Calculated properties

- TiV2Mo, (110) film, about 9 Å thick, with Zr for the outermost Ti: hybrid DFT (HSE06) near-Fermi-level density of states (DOS, window half-width ≈ 0.2 eV) 0.985 states/eV per atom
- MgLaCuZn (110) [F-43m, #216], thickness t = 12.2 Å: HISS near-Fermi-level density of states (DOS, window half-width ≈ 0.2 eV) 0.441 states/eV per atom
- FeNi2 (10-10) [P-62m, #189], thickness t = 5.9 Å: hybrid DFT (HSE06) (remark: doubtful: the cells may be in different spin or electronic states, so their differences needn't come from the stated change) near-Fermi-level density of states (DOS, window half-width ≈ 0.2 eV) 0.296 states/eV per atom, degree of spin polarisation around E_F -26.46 %, max. atomic spin moment m_s 3.320 μ_B
- Ru4Co, (0001) film, around 11 Å thick, {111} surface in the parent cubic setting, substitutional Cu on the outermost Ru sites: DFT (LDA) near-Fermi-level density of states (DOS, window half-width ≈ 0.2 eV) 1.247 states/eV per atom, degree of spin polarisation around E_F 7.15 %, max. atomic spin moment m_s 0.723 μ_B
- ZrTiSn [I4/mmm], (100) surface, 7.9 Å film: DFT (LDA) near-Fermi-level density of states (DOS, window half-width ≈ 0.2 eV) 1.357 states/eV per atom, degree of spin polarisation around E_F -2.55 %, max. atomic spin moment m_s 1.091 μ_B
- Ti3GaO (110) [Cmcm, #63], thickness t = 5.9 Å: DFT (PBEsol) near-Fermi-level density of states (DOS, window half-width ≈ 0.2 eV) 1.030 states/eV per atom
- Ca4Ag2ZnGa (11-20) [R-3m, #166], thickness t = 5.1 Å: WC near-Fermi-level density of states (DOS, window half-width ≈ 0.2 eV) 0.693 states/eV per atom
- Y5Cu4Ga [P4/mmm], (110) surface, 9.7 Å film: DFT (r2SCAN) near-Fermi-level density of states (DOS, window half-width ≈ 0.2 eV) 0.753 states/eV per atom
- Ta2Rh3 (010) [Fdd2, #43], thickness t = 13.1 Å: HSE12s near-Fermi-level density of states (DOS, window half-width ≈ 0.2 eV) 0.626 states/eV per atom
- Ru3Co3Ni2Al4 (100) [P2/m, #10], thickness t = 6.1 Å: DFT (PBEsol) near-Fermi-level density of states (DOS, window half-width ≈ 0.2 eV) 1.150 states/eV per atom, degree of spin polarisation around E_F -30.23 %, max. atomic spin moment m_s 1.198 μ_B
- NbWMo [C2/m]: hybrid DFT (HSE06) near-Fermi-level density of states (DOS, window half-width ≈ 0.2 eV) 0.406 states/eV per atom
- Sc5Sb4S [I4/mmm, #139]: r2SCAN+D3(BJ)-ATM+SOC near-Fermi-level density of states (DOS, window half-width ≈ 0.2 eV) 0.264 states/eV per atom
- EuPtGe3 [I4mm, #107]: hybrid DFT (HSE06) (remark: doubtful) near-Fermi-level density of states (DOS, window half-width ≈ 0.2 eV) 0.278 states/eV per atom, degree of spin polarisation around E_F -2.26 %
- MoRu (100) [C2, #5], thickness t = 7.0 Å: vdW-DF-cx near-Fermi-level density of states (DOS, window half-width ≈ 0.2 eV) 1.074 states/eV per atom
- FeCo5Ni2 (100) [I4/mmm, #139], thickness t = 3.5 Å: hybrid DFT (HSE06) (remark: doubtful: the cells may be in different spin or electronic states, so their differences needn't come from the stated change) near-Fermi-level density of states (DOS, window half-width ≈ 0.2 eV) 0.154 states/eV per atom, degree of spin polarisation around E_F 9.80 %
- SrAu3 (11-20) [R-3m, #166], thickness t = 11.7 Å: TM near-Fermi-level density of states (DOS, window half-width ≈ 0.2 eV) 0.353 states/eV per atom
- Sc3NiZn2 [P4/mmm], (110) surface, 9.1 Å film: DFT (PBEsol) near-Fermi-level density of states (DOS, window half-width ≈ 0.2 eV) 0.887 states/eV per atom
- V3CrAl2C2 (11-20) [P3m1, #156], thickness t = 4.3 Å: DFT (r2SCAN) near-Fermi-level density of states (DOS, window half-width ≈ 0.2 eV) 0.477 states/eV per atom
- U2Ru2Sn (100) [P4/mbm, #127], thickness t = 11.2 Å: DFT (PBEsol) near-Fermi-level density of states (DOS, window half-width ≈ 0.2 eV) 2.164 states/eV per atom
- La2GaTe [R-3m], (11-20) surface, 4.3 Å film: DFT (r2SCAN) (remark: doubtful) near-Fermi-level density of states (DOS, window half-width ≈ 0.2 eV) 0.960 states/eV per atom
- TiVGe [Pnma], (001) surface, 8.0 Å film: DFT (r2SCAN) near-Fermi-level density of states (DOS, window half-width ≈ 0.2 eV) 0.880 states/eV per atom
- ordered ScAs0.5Sb0.5 [P4/mmm, #123]: DFT (r2SCAN) near-Fermi-level density of states (DOS, window half-width ≈ 0.2 eV) 0.110 states/eV per atom
- ordered Hf0.5Ti0.5Ge2 (110) [C2/m, #12], thickness t = 8.9 Å: hybrid DFT (HSE06) near-Fermi-level density of states (DOS, window half-width ≈ 0.2 eV) 0.386 states/eV per atom
- SrIrPdGa2 (100) [P4/nmm, #129], thickness t = 8.7 Å: DFT (PBEsol) (remark: doubtful) near-Fermi-level density of states (DOS, window half-width ≈ 0.2 eV) 0.459 states/eV per atom
- Hf3Mn2Pd [P4/mmm], (101) surface, 9.0 Å film: MS-B86bl near-Fermi-level density of states (DOS, window half-width ≈ 0.2 eV) 0.664 states/eV per atom, degree of spin polarisation around E_F -9.33 %, max. atomic spin moment m_s 4.128 μ_B
- Cr4AlGeC2 (11-20) [P-6m2, #187], thickness t = 5.7 Å: DFT (PBEsol) near-Fermi-level density of states (DOS, window half-width ≈ 0.2 eV) 0.816 states/eV per atom, degree of spin polarisation around E_F 23.07 %, max. atomic spin moment m_s 1.826 μ_B
- ScRhPtSn [I-4m2, #119]: DFT (r2SCAN) near-Fermi-level density of states (DOS, window half-width ≈ 0.2 eV) 0.346 states/eV per atom, mean Fermi velocity ⟨v_F⟩ 3.322 10⁵ m/s
- Sc4AgZn2Al (10-10) [R-3m, #166], thickness t = 6.8 Å: N12 near-Fermi-level density of states (DOS, window half-width ≈ 0.2 eV) 1.155 states/eV per atom
- MoNiP (110) [Pnma, #62], thickness t = 9.2 Å: DFT (PBEsol) near-Fermi-level density of states (DOS, window half-width ≈ 0.2 eV) 0.757 states/eV per atom
- ordered W1.5Mo0.5Cr (110) [P4/mmm, #123], thickness t = 8.6 Å: DFT (r2SCAN) near-Fermi-level density of states (DOS, window half-width ≈ 0.2 eV) 0.852 states/eV per atom
- Ta2WB2 [P4/mbm]: r2SCAN+SOC near-Fermi-level density of states (DOS, window half-width ≈ 0.2 eV) 0.168 states/eV per atom
- V3Cr5 (110) [P4/mmm, #123], thickness t = 6.1 Å: HISS near-Fermi-level density of states (DOS, window half-width ≈ 0.2 eV) 0.681 states/eV per atom